Within DFT (PBEsol), Zn substituting for Ni at the (110) twin boundary in MnP-type NiSi (one solute atom per 0.68 nm²) (remark: not checked against measurements) is found to have a segregation energy at the most stable site, relative to a substitutional site in bulk NiSi (negative = favorable segregation) of -0.50 eV.